* PtTa (P4/mmm): GGA-PBEsol D(E) averaged from about 0.2 eV below to about 0.2 eV above E_F 0.554 states/eV per atom, average electron speed at the Fermi level 6.312 10⁵ m/s, shear modulus (VRH average) 130.8 GPa, VRH Young's modulus 338.2 GPa, elastic stiffness coefficient c11 504.1 GPa, elastic stiffness coefficient c12 107.3 GPa
* Ir3V (Pm-3m): DFT-LDA D(E) averaged from about 0.2 eV below to about 0.2 eV above E_F 0.554 states/eV per atom, average electron speed at the Fermi level 4.798 10⁵ m/s
* Al3InN2As2 (P3m1), -1% biaxial strain parallel to (11-20): AM05 D(E) averaged from about 0.2 eV below to about 0.2 eV above E_F 0.076 states/eV per atom
* AlV2C (R3m): HSE D(E) averaged from about 0.2 eV below to about 0.2 eV above E_F 0.419 states/eV per atom, average electron speed at the Fermi level 4.258 10⁵ m/s
* PtIr2Ti3 (P4/mmm): revTPSS D(E) averaged from about 0.2 eV below to about 0.2 eV above E_F 0.988 states/eV per atom
* Sc4P3Se (Pm-3m): BEEF-vdW D(E) averaged from about 0.2 eV below to about 0.2 eV above E_F 0.220 states/eV per atom, shear modulus (VRH average) 64.50 GPa, VRH Young's modulus 157.1 GPa, elastic stiffness coefficient c11 212.7 GPa, elastic stiffness coefficient c12 32.87 GPa, elastic stiffness coefficient c44 51.52 GPa
* Ni5SiP (P4/mmm): HSEsol D(E) averaged from about 0.2 eV below to about 0.2 eV above E_F 0.396 states/eV per atom
* SnZnTi6 (Pm-3): rVV10 D(E) averaged from about 0.2 eV below to about 0.2 eV above E_F 1.274 states/eV per atom
* La4As (Pm-3m): LAK D(E) averaged from about 0.2 eV below to about 0.2 eV above E_F 1.933 states/eV per atom
* Hf4AlN4 (I4/m): r²SCAN D(E) averaged from about 0.2 eV below to about 0.2 eV above E_F 0.417 states/eV per atom
* AlCa3O (Pm-3m): GGA-PBEsol D(E) averaged from about 0.2 eV below to about 0.2 eV above E_F 0.732 states/eV per atom, direction-averaged Drude plasma frequency 3.474 eV, direction-averaged resistivity scaling figure of merit (ρ_0λ) 15.55 10⁻¹⁶ Ω m²
* Hf3GeSn2 (P3m1), on the lattice of Pb3GeSn2: MVS (remark: doubtful: a control may not isolate what it is meant to, or may not be quite as described) D(E) averaged from about 0.2 eV below to about 0.2 eV above E_F 0.643 states/eV per atom
* Pt2TaMgSr (I-4m2): HSE D(E) averaged from about 0.2 eV below to about 0.2 eV above E_F 0.820 states/eV per atom, elastic stiffness coefficient c11 76.97 GPa, elastic stiffness coefficient c12 139.9 GPa, elastic stiffness coefficient c13 89.93 GPa, elastic stiffness coefficient c33 133.8 GPa, elastic stiffness coefficient c44 33.00 GPa
* NiCuIr2 (I-4m2): HSE D(E) averaged from about 0.2 eV below to about 0.2 eV above E_F 0.644 states/eV per atom, average electron speed at the Fermi level 4.217 10⁵ m/s
* ZnCuCoZr (F-43m): HSE D(E) averaged from about 0.2 eV below to about 0.2 eV above E_F 0.238 states/eV per atom, spin polarization P close to the Fermi level 38.86 %, shear modulus (VRH average) 61.35 GPa, VRH Young's modulus 157.8 GPa, elastic stiffness coefficient c11 174.1 GPa, elastic stiffness coefficient c12 97.78 GPa
* SnZn2CdSr (Imm2): HSE D(E) averaged from about 0.2 eV below to about 0.2 eV above E_F 0.313 states/eV per atom
* TaHf3N3 (R3m), with the lattice vectors of Hf3ZrN3: optB88-vdW D(E) averaged from about 0.2 eV below to about 0.2 eV above E_F 0.467 states/eV per atom
* ZnAuTi4 (P4/mmm), with the lattice vectors of Ti4NiZn: HSE D(E) averaged from about 0.2 eV below to about 0.2 eV above E_F 0.437 states/eV per atom
* MgYCuZn (F-43m): DFT-LDA D(E) averaged from about 0.2 eV below to about 0.2 eV above E_F 0.518 states/eV per atom, average electron speed at the Fermi level 5.168 10⁵ m/s
* ZrHfGe2As2 (P4mm): GGA-PBEsol (remark: doubtful) D(E) averaged from about 0.2 eV below to about 0.2 eV above E_F 0.352 states/eV per atom
* CoSb2 (I4/mcm): PBEsol+SOC D(E) averaged from about 0.2 eV below to about 0.2 eV above E_F 0.870 states/eV per atom
* RuKSe2 (R3m): r²SCAN D(E) averaged from about 0.2 eV below to about 0.2 eV above E_F 0.985 states/eV per atom, average electron speed at the Fermi level 1.855 10⁵ m/s
* AlYC (Cmcm): r2SCAN+D3(BJ) D(E) averaged from about 0.2 eV below to about 0.2 eV above E_F 0.121 states/eV per atom
* SnLu4C2As (P-6m2): WC D(E) averaged from about 0.2 eV below to about 0.2 eV above E_F 0.235 states/eV per atom
* Ru2GeGa (P4/mmm): r2SCAN+rVV10 D(E) averaged from about 0.2 eV below to about 0.2 eV above E_F 0.521 states/eV per atom, average electron speed at the Fermi level 4.992 10⁵ m/s
* W4Rh (R-3m), on the lattice of Nb4Rh: HSE12s D(E) averaged from about 0.2 eV below to about 0.2 eV above E_F 1.055 states/eV per atom
* NiAuFe (I4mm): r²SCAN D(E) averaged from about 0.2 eV below to about 0.2 eV above E_F 0.820 states/eV per atom, average electron speed at the Fermi level 3.461 10⁵ m/s, spin polarization P close to the Fermi level -67.05 %, shear modulus (VRH average) 47.54 GPa, VRH Young's modulus 130.7 GPa, elastic stiffness coefficient c11 231.0 GPa
* L12 Rh3Zr, +3.6% biaxial strain parallel to (111): HSE03 D(E) averaged from about 0.2 eV below to about 0.2 eV above E_F 0.662 states/eV per atom, average electron speed at the Fermi level 5.500 10⁵ m/s, strain energy E_s 52.00 meV atom⁻¹, mean in-plane stress (negative in compression) 14.21 GPa
* CdNi4Sc (F-43m), with the lattice vectors of ScNi4Zn: SCAN D(E) averaged from about 0.2 eV below to about 0.2 eV above E_F 0.570 states/eV per atom
* RuPdF6 (R-3), -1% biaxial strain parallel to (0001): r²SCAN (remark: doubtful: two programs disagree under PBEsol) D(E) averaged from about 0.2 eV below to about 0.2 eV above E_F 0.549 states/eV per atom
* W2O3 (P63/mmc): r2SCAN+D3(BJ) D(E) averaged from about 0.2 eV below to about 0.2 eV above E_F 0.528 states/eV per atom
* SnMg (Pm-3m): r2SCAN+SOC D(E) averaged from about 0.2 eV below to about 0.2 eV above E_F 0.460 states/eV per atom